DFT results

According to PBEsol, RuNiAl2 in P4/mmm, No. 123 (remark: without LO-TO splitting) has a highest phonon wavenumber at q = 0 (without LO–TO splitting) of 386 cm-1.
At the r2SCAN level, WNi2 in Cmcm, No. 63 (ε_biax = +1% in the (001) plane) shows a volume of 12 A^3/atom.
According to PET-MAD-S 1.6 (machine-learned potential), CdSiN2 in I-42d, No. 122 (ε_biax = +2.4% in the (001) plane) has an elastic strain energy of 9.168 meV/atom and an average of the two in-plane principal stresses (tension taken as positive) of 5.039 GPa.
At the PET-OMat-S (machine-learned potential) level, LuPt2Al2 in P4/nmm, No. 129 (+1% uniaxial deformation along [110]) shows an elastic strain energy of 0.668 meV/atom and a uniaxial stress σ (positive in tension) of 1.172 GPa.